Computed values

According to sX-LDA, HfPt2S2Se4 (#156) has a theoretical VBM–CBM gap of 0.39 eV. At the revTPSS level, K4Cu2AsSb (#38) shows a hole effective mass (harmonic mean over directions) of 1.490 m0. At the rVV10 level, C10H4Br2N4S4 (P21/c) (at 1 GPa) shows a frequency of the lowest Γ-point optical mode (negative values denote imaginary frequencies) of 34.58 1/cm. According to DFT-PBEsol, PuCo3 (#166) ((0001) in-plane biaxial strain of +1%) (remark: doubtful) has a cell parameter a of 4.857 angstrom, a unit-cell parameter c of 23.76 angstrom, a volumetric mass density of 12.96 g/cm^3, an average nearest-neighbor distance ⟨d_NN⟩ of 2.504 angstrom, a minimum first-shell distance around Pu of 2.798 angstrom and a largest Pu–ligand distance in the first coordination shell of 3.339 angstrom. Experiment gives unstrained PuCo3 (PuNi3 type, R-3m) a = 5.003, c = 24.42 Å. According to DFT-HSE06, Pr2Zr2O5S2 (I4/mmm) (at 2.5 GPa) has a highest spin moment of any atom of 1.902 μ_B. At the SCAN level, TiC (#194) (external pressure of 8 GPa) shows a DOS within ~0.2 eV of E_F of 0.234 states/eV per atom and a mean Fermi velocity ⟨v_F⟩ of 4.519 10⁵ m/s. At the DFT-PBEsol level, Mn2ZrCSi (Cmcm) (no spin) shows a DOS within ~0.4 eV of E_F of 0.860 states/eV per atom and an E − E_FM (FM-initialized reference) of 24.04 meV per Mn atom. According to BEEF-vdW, Ba4Hf3RuO12 (#123) (remark: doubtful: it includes the strain energy of another functional's geometry) has a ΔH_f of -3.06 eV atom⁻¹.